Computed values

DFT-PBEsol gives InNbO4 (C2/m) (lattice fixed to that of GaNbO4) a static permittivity of 19.6. DFT-PBEsol gives Th4N4I3Br (I4mm) a static permittivity of 17.5. DFT-PBEsol predicts that TlHF2 (R-3m) (+1% uniaxial strain along [0001]) (remark: doubtful: two programs disagree under PBEsol) has a static permittivity of 15.1. DFT-PBEsol gives RbAlC2O6 (R-3) a static permittivity of 6.1. DFT-PBEsol predicts that BaCaS2 (R-3m) has a static permittivity of 13.5. DFT-r2SCAN predicts that TeO2 (C2) has a static permittivity of 17.3. When TeO2 (P41212) is measured, the static permittivity is 23.4 (single crystal, 298 K). DFT-PBEsol predicts that Sn3Pb5O12 (P1) (under biaxial strain of -0.5% in the (001) plane) (remark: doubtful: the cell may not be fully relaxed) has a static permittivity of 26.8. DFT-PBEsol gives GaAl5N6 (P31m) a static permittivity of 8.9. DFT-PBEsol predicts that InAl4NAs4 (Imm2) (remark: doubtful) has a static permittivity of 15.9. DFT-PBEsol predicts that LiYPtSi (F-43m) has a static permittivity of 25.7. DFT-PBEsol gives Na2Li2HfO4 (C2/m) a static permittivity of 10.2. DFT-PBEsol gives Cd2AlPN4 (Pmn21) (remark: doubtful) a static permittivity of 11.1. DFT-PBEsol predicts that Cs2Na2SeTe (P4mm) has a static permittivity of 9.1. r²SCAN+D3(BJ) predicts that Al2Te3 (Cc) (at p = 2 GPa) has a static permittivity of 9.9. DFT-r2SCAN predicts that Cs2Na2MgZnO4 (C2) has a static permittivity of 10.6. DFT-r2SCAN gives Ga2Si2O7 (C2/m) (remark: doubtful: two programs disagree under PBEsol) a static permittivity of 12.4. DFT-r2SCAN gives MgBeHg2S4 (I-42m) a static permittivity of 13.7. DFT-PBEsol gives FrAu2CuSe2 (C2/m) a static permittivity of 8.8. DFT-r2SCAN predicts that SnSiO4 (I41/a) has a static permittivity of 17.0. DFT-r2SCAN predicts that PdHgF6 (R-3) (on the lattice of NiHgF6) has a static permittivity of 7.2. DFT-PBEsol predicts that Cs2PdF6 (P-3m1) (at 20 GPa) has a static permittivity of 5.2. DFT-PBEsol gives Ba2MgCdZn2Se6 (C2/m) (under biaxial strain of -0.8% in the (010) plane) a static permittivity of 15.9. DFT-PBEsol gives Cs2PdF3Cl (Amm2) a static permittivity of 5.8. DFT-r2SCAN predicts that BeTe (P42/mnm) (uniaxially strained by +1% along [110]) has a static permittivity of 7.9.